Simulation summary

- Ru(0001) with an adsorbed PhEt layer, 1.59 nm² cell, PhEt: ethylbenzene: optB88-vdW//rev-vdW-DF2 (remark: not checked against measurements) mean adsorption energy per adsorbate (negative if bound) (0.6 per nm²) -2.41 eV, mean adsorption energy per adsorbate (negative if bound) (1.3 per nm²) -2.29 eV, mean adsorption energy per adsorbate (negative if bound) (1.9 per nm²) -2.17 eV, mean adsorption energy per adsorbate (negative if bound) (2.5 per nm²) -1.93 eV
- CO adsorbed on Al-terminated θ-CuAl₂(001), 1.46 nm² surface supercell: RPBE//rev-vdW-DF2 (remark: not checked against measurements; the surface itself rearranges; lies above a mixture of thinner and denser layers in rev-vdW-DF2) mean adsorption energy per adsorbate (negative if bound) (2.7 per nm²) -0.21 eV, mean adsorption energy per adsorbate (negative if bound) (9.6 per nm²) -0.10 eV, mean adsorption energy per adsorbate (negative if bound) (16.4 per nm²) 0.15 eV
- an adlayer of NH3 on Co/Si-terminated CoSi(100), 1.17 nm² cell: optB88-vdW//rev-vdW-DF2 (remark: not checked against measurements) mean adsorption energy per adsorbate (negative if bound) (0.9 per nm²) -1.21 eV, mean adsorption energy per adsorbate (negative if bound) (3.4 per nm²) -1.03 eV, mean adsorption energy per adsorbate (negative if bound) (5.1 per nm²) -0.91 eV
- an adlayer of CO on Si-terminated tetragonal WSi2(112), 1.24 nm² cell: RPBE//rev-vdW-DF2 (remark: not checked against measurements; at best metastable in rev-vdW-DF2; a forced packing, past saturation) mean adsorption energy per adsorbate (negative if bound) (12.9 per nm²) 0.24 eV
- AlF adsorbed on Al/Rh-terminated RhAl(110), 1.01 nm² surface supercell: r²SCAN+rVV10//rev-vdW-DF2 (remark: not checked against measurements) mean adsorption energy per adsorbate (negative if bound) (1.0 per nm²) -3.43 eV, mean adsorption energy per adsorbate (negative if bound) (4.0 per nm²) -3.47 eV, mean adsorption energy per adsorbate (negative if bound) (5.9 per nm²) -3.49 eV, mean adsorption energy per adsorbate (negative if bound) (7.9 per nm²) -3.43 eV, mean adsorption energy per adsorbate (negative if bound) (9.9 per nm²) -3.31 eV, mean adsorption energy per adsorbate (negative if bound) (10.9 per nm²) -3.19 eV
- PF₃ adsorbed on Ni/Si-terminated NiSi(111), 1.16 nm² surface supercell: rev-vdW-DF2 (remark: not checked against measurements) mean adsorption energy per adsorbate (negative if bound) (0.9 per nm²) -0.84 eV, mean adsorption energy per adsorbate (negative if bound) (1.7 per nm²) -0.82 eV, mean adsorption energy per adsorbate (negative if bound) (2.6 per nm²) -0.82 eV, mean adsorption energy per adsorbate (negative if bound) (3.5 per nm²) -0.76 eV, mean adsorption energy per adsorbate (negative if bound) (4.3 per nm²) -0.65 eV, mean adsorption energy per adsorbate (negative if bound) (5.2 per nm²) -0.49 eV
- CH₂CHCHCH₂ on Rh(111), 1.01 nm² surface supercell: optB88-vdW//rev-vdW-DF2 (remark: at best metastable in rev-vdW-DF2; a forced packing, past saturation) mean adsorption energy per adsorbate (negative if bound) (5.0 per nm²) -0.77 eV
- an adlayer of NH3 on Al/Ni-terminated NiAl(110), 0.94 nm² cell: r²SCAN+rVV10//rev-vdW-DF2 (remark: not checked against measurements) mean adsorption energy per adsorbate (negative if bound) (1.1 per nm²) -0.98 eV, mean adsorption energy per adsorbate (negative if bound) (2.1 per nm²) -0.89 eV, mean adsorption energy per adsorbate (negative if bound) (3.2 per nm²) -0.79 eV, mean adsorption energy per adsorbate (negative if bound) (4.3 per nm²) -0.72 eV, mean adsorption energy per adsorbate (negative if bound) (5.3 per nm²) -0.58 eV, mean adsorption energy per adsorbate (negative if bound) (6.4 per nm²) -0.47 eV
- NO/γ-TiAl(110) (Al-terminated), 1.37 nm² surface supercell: r²SCAN+rVV10//rev-vdW-DF2 (remark: not checked against measurements; at best metastable in rev-vdW-DF2; the energy of spin polarization is rev-vdW-DF2's; the slab's lower magnetic state isn't used) mean adsorption energy per adsorbate (negative if bound) (9.5 per nm²) -3.09 eV
- adlayer of C₆H₆ on the Al termination of Al₃Ti(110), 1.87 nm² surface supercell: RPBE//rev-vdW-DF2 (remark: not checked against measurements; at best metastable in rev-vdW-DF2; a forced packing, past saturation; lies above a mixture of thinner and denser layers in rev-vdW-DF2) mean adsorption energy per adsorbate (negative if bound) (3.7 per nm²) 2.02 eV
- CO adsorbed on Al/Ir-terminated IrAl(110), 1.02 nm² surface supercell: r²SCAN+rVV10//rev-vdW-DF2 (remark: not checked against measurements; a forced packing, past saturation) mean adsorption energy per adsorbate (negative if bound) (12.7 per nm²) -1.35 eV, mean adsorption energy per adsorbate (negative if bound) (13.7 per nm²) -1.20 eV, mean adsorption energy per adsorbate (negative if bound) (15.6 per nm²) -0.96 eV
- AlCl on Ir(111), 1.03 nm² surface supercell: optB88-vdW//rev-vdW-DF2 (remark: not checked against measurements; at best metastable in rev-vdW-DF2) mean adsorption energy per adsorbate (negative if bound) (12.6 per nm²) -2.67 eV
- an adlayer of NO on Pt(111), 1.29 nm² cell: RPBE//rev-vdW-DF2 mean adsorption energy per adsorbate (negative if bound) (0.8 per nm²) -1.37 eV, mean adsorption energy per adsorbate (negative if bound) (2.3 per nm²) -1.33 eV, mean adsorption energy per adsorbate (negative if bound) (4.7 per nm²) -1.19 eV, mean adsorption energy per adsorbate (negative if bound) (7.0 per nm²) -1.04 eV, mean adsorption energy per adsorbate (negative if bound) (9.3 per nm²) -0.95 eV, mean adsorption energy per adsorbate (negative if bound) (11.7 per nm²) -0.75 eV
- PF₃ adsorbed on Co/Si-terminated CoSi₂(110), 1.21 nm² surface supercell: optB88-vdW//rev-vdW-DF2 (remark: not checked against measurements) mean adsorption energy per adsorbate (negative if bound) (0.8 per nm²) -1.47 eV, mean adsorption energy per adsorbate (negative if bound) (1.6 per nm²) -1.48 eV, mean adsorption energy per adsorbate (negative if bound) (2.5 per nm²) -1.49 eV, mean adsorption energy per adsorbate (negative if bound) (3.3 per nm²) -1.51 eV, mean adsorption energy per adsorbate (negative if bound) (4.1 per nm²) -1.39 eV, mean adsorption energy per adsorbate (negative if bound) (4.9 per nm²) -1.31 eV
- adlayer of iPr-dad on Ni-terminated δ-Ni2Si(100) (axes b < a < c), 1.57 nm² cell, iPr-dad: 1,4-diisopropyl-1,4-diazabutadiene: RPBE//rev-vdW-DF2 (remark: not checked against measurements) mean adsorption energy per adsorbate (negative if bound) (0.6 per nm²) -0.35 eV, mean adsorption energy per adsorbate (negative if bound) (1.3 per nm²) -0.24 eV, mean adsorption energy per adsorbate (negative if bound) (2.5 per nm²) 1.07 eV
- an adlayer of cod on Si-terminated IrSi(011) (axes b < a < c), 1.57 nm² cell, cod: 1,5-cyclooctadiene: r²SCAN+rVV10//rev-vdW-DF2 (remark: not checked against measurements; at best metastable in rev-vdW-DF2; a forced packing, past saturation) mean adsorption energy per adsorbate (negative if bound) (5.1 per nm²) 1.29 eV
- an adlayer of PF3 on Mo(110), 1.12 nm² cell: optB88-vdW//rev-vdW-DF2 mean adsorption energy per adsorbate (negative if bound) (6.2 per nm²) -1.26 eV
- NH₃ on Co(0001), 0.85 nm² surface supercell: r²SCAN+rVV10//rev-vdW-DF2 (remark: not checked against measurements) mean adsorption energy per adsorbate (negative if bound) (1.2 per nm²) -0.97 eV, mean adsorption energy per adsorbate (negative if bound) (2.4 per nm²) -0.86 eV, mean adsorption energy per adsorbate (negative if bound) (3.5 per nm²) -0.78 eV, mean adsorption energy per adsorbate (negative if bound) (4.7 per nm²) -0.67 eV, mean adsorption energy per adsorbate (negative if bound) (5.9 per nm²) -0.57 eV
- PF₃ on Ni(111), 0.85 nm² surface supercell: rev-vdW-DF2 (remark: not checked against measurements) mean adsorption energy per adsorbate (negative if bound) (1.2 per nm²) -1.43 eV, mean adsorption energy per adsorbate (negative if bound) (2.4 per nm²) -1.45 eV, mean adsorption energy per adsorbate (negative if bound) (3.5 per nm²) -1.46 eV, mean adsorption energy per adsorbate (negative if bound) (4.7 per nm²) -1.48 eV, mean adsorption energy per adsorbate (negative if bound) (5.9 per nm²) -1.02 eV
- NH₃ on Cu(111), 0.9 nm² surface supercell: r²SCAN+rVV10//rev-vdW-DF2 mean adsorption energy per adsorbate (negative if bound) (1.1 per nm²) -0.82 eV, mean adsorption energy per adsorbate (negative if bound) (2.2 per nm²) -0.73 eV, mean adsorption energy per adsorbate (negative if bound) (3.3 per nm²) -0.64 eV, mean adsorption energy per adsorbate (negative if bound) (4.4 per nm²) -0.58 eV, mean adsorption energy per adsorbate (negative if bound) (6.7 per nm²) -0.40 eV
- adlayer of iPr-dad on Al/Co-terminated CoAl(110), 1.6 nm² cell, iPr-dad: 1,4-diisopropyl-1,4-diazabutadiene: optB88-vdW//rev-vdW-DF2 (remark: not checked against measurements; at best metastable in rev-vdW-DF2; a forced packing, past saturation) mean adsorption energy per adsorbate (negative if bound) (3.1 per nm²) -0.20 eV
- NH₃ adlayer on Si-terminated TiSi₂ (C54) (111), 1.36 nm² surface supercell: optB88-vdW//rev-vdW-DF2 (remark: not checked against measurements) mean adsorption energy per adsorbate (negative if bound) (0.7 per nm²) -0.69 eV, mean adsorption energy per adsorbate (negative if bound) (2.9 per nm²) -0.51 eV, mean adsorption energy per adsorbate (negative if bound) (4.4 per nm²) -0.40 eV
- C₆H₆ adlayer/β-Mo₂N(001) (Mo/N-terminated), 1.08 nm² surface supercell: rev-vdW-DF2 (remark: not checked against measurements; at best metastable in rev-vdW-DF2; a forced packing, past saturation) mean adsorption energy per adsorbate (negative if bound) (3.7 per nm²) -0.68 eV
- an adlayer of PF3 on Si-terminated tetragonal MoSi2(112), 1.24 nm² cell: optB88-vdW//rev-vdW-DF2 (remark: not checked against measurements) mean adsorption energy per adsorbate (negative if bound) (0.8 per nm²) -0.38 eV, mean adsorption energy per adsorbate (negative if bound) (1.6 per nm²) -0.38 eV, mean adsorption energy per adsorbate (negative if bound) (2.4 per nm²) -0.36 eV, mean adsorption energy per adsorbate (negative if bound) (3.2 per nm²) -0.38 eV, mean adsorption energy per adsorbate (negative if bound) (4.0 per nm²) -0.37 eV